NaCuP6O16 in C2/m | PBEsol (remark: doubtful: the cell and its end members may not have kept one structure) | energy of mixing from NaP3O8 and CuP3O8 in the C2/m structure 13.64 meV/atom